Computed values

compound; symmetry; functional; energy of formation [eV per atom]
irarsite (IrAsS); P2_13; PET-OMAD-S (machine-learned potential); -0.6
tetragonal Sc2Rh4Ag2B; I4/mmm; DFT (LDA); -0.6